PtSTe in P-6m2 | MACE-MPA-0 (machine-learned potential) (remark: doubtful: it includes the strain energy of another functional's geometry) | formation energy from the elements: 0.08 eV atom⁻¹
HfSnSi2O8 in I-4m2 | MACE-MPA-0 (machine-learned potential) | mean atomic volume: 11.0 A^3/atom
Mn4Co8Ga3Si in R-3m | GGA-PBE | maximum site-projected spin moment: 2.780 μ_B
SnGe3 in P-4m2, ordered, space group Pmm2 | WC (remark: doubtful: it includes the strain energy of another functional's geometry) | energy relative to the P-4m2 ordering: -0.033 meV/atom